Calculated properties

Crystal & Symmetry & Case & Theory & Quadrupole coupling constant CQ(²⁷Al) [MHz] & Voronoi spin population of the atom [electrons] \\
\hline
α-Al2O3 & - & O vacancy next to an O vacancy, charge -1, spin 1/2, about Ci symmetry, nucleus: Al with 6 O at 1.84 to 1.98 Å, 5.52 Å from the atom with the most spin, mean of 2 alike & r2SCAN on HSE06 geometries & 2.45 & 0.003 \\
wurtzite AlN & #186 & N vacancy, charge -2, spin 1/2, about Cs symmetry, nucleus: Al with 4 N at 1.87 to 1.91 Å, 3.35 Å from the atom with the most spin, mean of 2 alike & PBEsol on HSE06 geometries & -3.34 & 0.006 \\